Computed values

* MoO4Se (space group P2/m), at 7.5 GPa: DFT (PBEsol) longest Se–neighbour distance in the first coordination sphere 2.064 Å, relative volume change -3.551 %
* S3Sb4Se3 (space group Pmn21), -2.4% biaxial strain in the (010) plane: PBE+D3(BJ) longest Se–neighbour distance in the first coordination sphere 3.004 Å, out-of-plane strain ε_⊥ for the (010) orientation 2.826 %
* HfZrTi2Se8 (space group Pmm2), -2% biaxial strain in the (001) plane: DFT (PBEsol) longest Se–neighbour distance in the first coordination sphere 2.715 Å, out-of-plane strain ε_⊥ for the (001) orientation 1.209 %
* SSe3W2 (space group Cm), +1.5% biaxial strain in the (100) plane: PBE+D3(BJ) longest Se–neighbour distance in the first coordination sphere 2.554 Å, out-of-plane strain ε_⊥ for the (100) orientation -0.841 %